First-principles data

We ran DFT-r2SCAN on HfSnGeSiO8 (Cmm2, #35) (1 + 1 superlattice) and found that its average distance d_avg from Hf to the 6 nearest atoms is 2.049 Å.